Calculated properties

According to r²SCAN, Cd migration by the vacancy mechanism in RhAl [Pm-3m] (on Rh's site, paired with a vacancy of Rh, rich limits set by the pure elements or spontaneous vacancies, ignoring other compounds) (remark: this method missed its lab check; may not be converged with the cell's size; an upper bound; diffusion in real samples may be far faster) has an activation energy of diffusion with equilibrium vacancies (Rh-rich) of 5.11 eV and an activation energy of diffusion with equilibrium vacancies (Al-rich) of 3.33 eV.
At the RPBE on r2SCAN geometries level, vacancy-mediated migration of germanium in TiC [No. 225] (on C's site, paired with a vacancy of C, rich limits set by the pure elements or spontaneous vacancies, ignoring other compounds) (remark: the same calculation in r2SCAN missed its lab check; diffusion in real samples may be far faster) shows an activation energy of diffusion with equilibrium vacancies (Ti-rich) of 2.24 eV and an activation energy of diffusion with equilibrium vacancies (C-rich) of 2.74 eV.
At the PBEsol on r2SCAN geometries level, Cr migration by the vacancy mechanism in Ti5Si3 [P63/mcm] (on Ti's site, paired with a vacancy of Ti, rich limits set by the pure elements or spontaneous vacancies, ignoring other compounds) (remark: the same calculation in r2SCAN missed its lab check; diffusion in real samples may be far faster) shows an activation energy of diffusion with equilibrium vacancies (Ti-rich) of 6.06 eV and an activation energy of diffusion with equilibrium vacancies (Si-rich) of 4.72 eV.
According to r²SCAN, Nb migration by the vacancy mechanism in CuAl2 [I4/mcm] (on Al's site, paired with a vacancy of Al, rich limits set by the pure elements or spontaneous vacancies, ignoring other compounds) (remark: this method missed its lab check; diffusion in real samples may be far faster) has an activation energy of diffusion with equilibrium vacancies (Cu-rich) of 1.89 eV and an activation energy of diffusion with equilibrium vacancies (Al-rich) of 2.13 eV.
According to r²SCAN, vacancy-mediated migration of calcium in AlTi2N [No. 194] (on Al's site, paired with a vacancy of Al) (remark: this method missed its lab check; diffusion in real samples may be far faster) has an activation energy of diffusion with equilibrium vacancies (against bulk Al) of 3.82 eV.
According to optB86b-vdW on r2SCAN geometries, vacancy-mediated migration of cadmium in NiSi2 [No. 225] (on Si's site, paired with a vacancy of Si, rich limits set by the pure elements or spontaneous vacancies, ignoring other compounds) (remark: the same calculation in r2SCAN missed its lab check; an upper bound; diffusion in real samples may be far faster) has an activation energy of diffusion with equilibrium vacancies (Ni-rich) of 1.29 eV and an activation energy of diffusion with equilibrium vacancies (Si-rich) of 1.78 eV.
According to r²SCAN, vacancy-mediated migration of nickel in IrSi [No. 62] (on Ir's site, paired with a vacancy of Ir, axes b < a < c, rich limits set by the pure elements or spontaneous vacancies, ignoring other compounds) (remark: this method missed its lab check; an upper bound; diffusion in real samples may be far faster) has an activation energy of diffusion with equilibrium vacancies (Ir-rich) of 4.84 eV and an activation energy of diffusion with equilibrium vacancies (Si-rich) of 3.37 eV.
According to RPBE on r2SCAN geometries, vacancy-mediated migration of indium in Ti2N [No. 136] (on Ti's site, paired with a vacancy of Ti, rich limits set by the pure elements or spontaneous vacancies, ignoring other compounds) (remark: the same calculation in r2SCAN missed its lab check; diffusion in real samples may be far faster) has an activation energy of diffusion with equilibrium vacancies (Ti-rich) of 4.70 eV and an activation energy of diffusion with equilibrium vacancies (N-rich) of 2.93 eV.
At the RPBE on r2SCAN geometries level, vacancy-mediated migration of palladium in Al3Nb [No. 139] (on Al's site, paired with a vacancy of Al, rich limits set by the pure elements or spontaneous vacancies, ignoring other compounds) (remark: the same calculation in r2SCAN missed its lab check; diffusion in real samples may be far faster) shows an activation energy of diffusion with equilibrium vacancies (Nb-rich) of 3.53 eV and an activation energy of diffusion with equilibrium vacancies (Al-rich) of 4.09 eV.
According to PBEsol on r2SCAN geometries, vacancy-mediated migration of zinc in ZrB2 [No. 191] (on Zr's site, paired with a vacancy of Zr, rich limits set by the pure elements or spontaneous vacancies, ignoring other compounds) (remark: the same calculation in r2SCAN missed its lab check; may not be converged with the cell's size; diffusion in real samples may be far faster) has an activation energy of diffusion with equilibrium vacancies (Zr-rich) of 10.45 eV and an activation energy of diffusion with equilibrium vacancies (B-rich) of 7.20 eV.
According to optB86b-vdW on r2SCAN geometries, vacancy-mediated migration of chromium in TaN [No. 189] (on Ta's site, paired with a vacancy of Ta, rich limits set by the pure elements or spontaneous vacancies, ignoring other compounds) (remark: the same calculation in r2SCAN missed its lab check; may not be converged with the cell's size; diffusion in real samples may be far faster) has an activation energy of diffusion with equilibrium vacancies (Ta-rich) of 7.10 eV and an activation energy of diffusion with equilibrium vacancies (N-rich) of 4.42 eV.
At the RPBE on r2SCAN geometries level, vacancy-mediated migration of rhodium in NbN [No. 187] (on Nb's site, paired with a vacancy of Nb, rich limits set by the pure elements or spontaneous vacancies, ignoring other compounds) (remark: the same calculation in r2SCAN missed its lab check; diffusion in real samples may be far faster) shows an activation energy of diffusion with equilibrium vacancies (Nb-rich) of 5.00 eV and an activation energy of diffusion with equilibrium vacancies (N-rich) of 3.09 eV.
According to optB86b-vdW on r2SCAN geometries, Li migration by the vacancy mechanism in VN [P-6m2] (on V's site, paired with a vacancy of V, rich limits set by the pure elements or spontaneous vacancies, ignoring other compounds) (remark: the same calculation in r2SCAN missed its lab check; a structure wasn't relaxed in its final electronic state; diffusion in real samples may be far faster) has an activation energy of diffusion with equilibrium vacancies (V-rich) of 6.38 eV and an activation energy of diffusion with equilibrium vacancies (N-rich) of 3.65 eV.
At the PBEsol on r2SCAN geometries level, vacancy-mediated migration of tantalum in TiSi2 [No. 63] (on Ti's site, paired with a vacancy of Ti, axes a < c < b, rich limits set by the pure elements or spontaneous vacancies, ignoring other compounds) (remark: the same calculation in r2SCAN missed its lab check; an upper bound; diffusion in real samples may be far faster) shows an activation energy of diffusion with equilibrium vacancies (Ti-rich) of 8.47 eV and an activation energy of diffusion with equilibrium vacancies (Si-rich) of 6.46 eV.
At the PBEsol on r2SCAN geometries level, vacancy-mediated migration of hafnium in W2C [No. 162] (on W's site, paired with a vacancy of W, rich limits set by the pure elements or spontaneous vacancies, ignoring other compounds) (remark: the same calculation in r2SCAN missed its lab check; diffusion in real samples may be far faster) shows an activation energy of diffusion with equilibrium vacancies (W-rich) of 4.97 eV and an activation energy of diffusion with equilibrium vacancies (C-rich) of 4.87 eV.
According to optB86b-vdW on r2SCAN geometries, Ru migration by the vacancy mechanism in ScAl [Pm-3m] (starting from Ru on Sc's site and a vacancy of Sc, whose lowest pair has Ru moved to Al's site, rich limits set by the pure elements or spontaneous vacancies, ignoring other compounds) (remark: the same calculation in r2SCAN missed its lab check; the whole cell distorts, so it may depend on the cell's size; may not be converged with the cell's size; an upper bound; diffusion in real samples may be far faster) has an activation energy of diffusion with equilibrium vacancies (Sc-rich) of 2.37 eV and an activation energy of diffusion with equilibrium vacancies (Al-rich) of 1.41 eV.